{"formula": "monoclinic Al7Ga2Ag2YS16", "sg": "#5", "xc": "hybrid DFT (HSE06)", "calculated band gap [eV]": 2.9}
{"formula": "tetragonal CdMg7Ag16O32", "sg": "#82", "xc": "hybrid DFT (HSE06)", "formation energy [eV per atom]": -0.5}
{"formula": "Al4GeO8", "sg": "C2/m", "xc": "DD-RSH-CAM with spin-orbit coupling", "calculated band gap [eV]": 8.1}
{"formula": "HgCd2SeS2", "sg": "Imm2", "xc": "r2SCAN+rVV10", "volume [Å³ per atom]": 26}
{"formula": "BaBiBS4", "sg": "C2/m", "case": "(20-1) surface", "xc": "r2SCAN+rVV10", "surface energy [J/m²]": 0.3}
{"formula": "orthorhombic Al3Ag7", "sg": "#59", "case": "slab: large", "xc": "DFT (r2SCAN)", "remark": "−0.03 eV on another face", "adsorption energy of O by r2SCAN [eV]": -0.979}
{"formula": "orthorhombic SnTiO4(100)", "sg": "#65", "case": "slab: large", "xc": "the study of adsorption in HSE06+D4 (starting from r2SCAN+rVV10's structures)", "adsorption energy of H by HSE06+D4 [eV]": -1.25}
{"formula": "tetragonal In2SbAs", "sg": "#115", "xc": "DFT (r2SCAN)", "volume [Å³ per atom]": 32}
{"formula": "cubic Sc4C3", "sg": "#220", "xc": "a search for surface states (r2SCAN)", "calculated part of the gap that surface states fill [eV]": 0.58}
{"formula": "orthorhombic AlTi4C2", "sg": "#63", "xc": "DFT (r2SCAN)", "largest atomic moment [μB]": 0.24, "magnetisation [T]": 0.00, "size of the spin polarisation at Fermi level [%]": 0.00, "lead of parallel spins over the best other order [meV per magnetic atom]": -5}
{"formula": "trigonal VAgTeO6", "sg": "#163", "xc": "DFT (r2SCAN)", "shear modulus [GPa]": 28, "Young's modulus [GPa]": 75}
{"formula": "orthorhombic Bi2TeS5(010)", "sg": "#63", "xc": "r2SCAN+rVV10", "remark": "perhaps lowered by a distortion", "surface energy [J/m²]": 0.2}
{"formula": "Li15Pb4", "sg": "I-43d", "xc": "DFT (r2SCAN)", "density [g/cm³]": 4.20, "energy above competing phases [meV/atom]": 2, "cohesive energy [eV/atom]": 2.21, "states at Fermi level [per eV per atom]": 0.30}
{"formula": "monoclinic Cd2MgTe3", "sg": "#9", "xc": "r2SCANh", "calculated least direct gap [eV]": 2.27, "density [g/cm³]": 5.06, "energy above competing phases [meV/atom]": 3}
{"formula": "triclinic Ti3FeBaNa2KSi4O18", "sg": "#1", "xc": "r2SCAN+U", "bulk modulus [GPa]": 91}
{"formula": "rhombohedral Ag2Pt3", "sg": "#166", "xc": "DFT (r2SCAN)", "volume [Å³ per atom]": 16}